## m-ZrO₂(1̄11) fluorinated to 18.0 F per nm², ligand transfer F* + TiCl4 → Cl* + TiFCl3, which hands Cl to a top Zr atom (originally bonded to 5 F and 3 O), 1.33 nm² supercell
r²SCAN+rVV10 results
remark: the starting site has a lower form; the surface is metastable, as it has a lower form
Cl-Zr separation at the saddle point (bond formed in the reaction): 2.74 Å
Ti-F separation at the saddle point (bond formed in the reaction): 1.90 Å
r(Ti-Cl) at the TS, bond broken: 2.96 Å
r(F-Zr) at the TS, bond broken: 2.17 Å
ω_imag at the TS, lower bound on its absolute value: 44 1/cm

## β-ZrF4(100), ligand transfer F* + AlCl3 → Cl* + AlFCl2, which hands Cl to a top Zr atom (originally bonded to 6 F), 1.54 nm² cell
r²SCAN+rVV10 results
Cl-Zr separation at the saddle point (bond formed in the reaction): 2.42 Å
Al-F separation at the saddle point (bond formed in the reaction): 1.77 Å
r(Al-Cl) at the TS, bond broken: 2.92 Å
r(F-Zr) at the TS, bond broken: 2.17 Å
ω_imag at the TS, lower bound on its absolute value: 76 1/cm